First-principles data

compound	symmetry	system	functional	result
FeNiRh₄	Pmmm	-	r²SCAN	formation enthalpy 0.0 eV per atom
In5Sn	R32	-	r²SCAN	crystallographic density D_x 7.20 g/cc
RuTeTi	F4̄3m	Mössbauer signal from 99Ru nuclei	r²SCAN	Ru Mössbauer shift δ (w.r.t. Ru metal) -0.42 mm/s; quadrupole coupling eQV_zz at the Ru site 0.00 mm/s
Ca₂SeTe	P4/mmm	-	r2SCAN+rVV10	m_e* in the ab plane 0.31 m₀; electron mass parallel to the c-axis 0.65 m₀